fluorite-type BaF$_2$; BLYP (remark: of the electrons alone, at long wavelengths); index of refraction: 1.51; birefringence δ: 0.000 [measured: refractive index = 1.474 (CaF2 structure, at 589 nm)]
cubic MoAg$_2$O$_4$ (space group Fd$\bar{3}$m); PBE+U (remark: of the electrons alone, at long wavelengths); index of refraction: 2.25; birefringence δ: 0.000
cristobalite-type BPO$_4$ (space group I$\bar{4}$); RPBE (remark: of the electrons alone, at long wavelengths); index of refraction: 1.60; birefringence δ: 0.00592 [measured: refractive index = 1.597 (high-cristobalite type, at 589 nm, mean index), size of the birefringence = 0.0056 (at 589 nm)]
tetragonal KN$_3$, on the r2SCAN+D4 structure; r2SCAN (remark: of the electrons alone, at long wavelengths); index of refraction: 1.58; birefringence δ: 0.224 [measured: size of the birefringence = 0.14 (at 589 nm, approximate value)]
MgNb2O6 (space group Pbcn); HSEsol (remark: of the electrons alone, at long wavelengths); index of refraction: 2.08; birefringence δ: 0.170
hedenbergite (FeCaSi$_2$O$_6$); B3LYP (remark: of the electrons alone, at long wavelengths); index of refraction: 1.73; birefringence δ: 0.0283 [measured: refractive index = 1.73 (hedenbergite, at 589 nm, single value), size of the birefringence = 0.027 (hedenbergite, at 589 nm)]
PrAlO3 (space group R-3c); HSE06+D3 (remark: of the electrons alone, at long wavelengths); index of refraction: 2.03; birefringence δ: 0.0191
chalcopyrite GaAgS$_2$ (space group I$\bar{4}$2d), on the r2SCAN structure; r²SCAN with independent particles and G0W0's gap, at 589 nm; index of refraction: 2.57 [measured: refractive index = 2.4 (chalcopyrite)]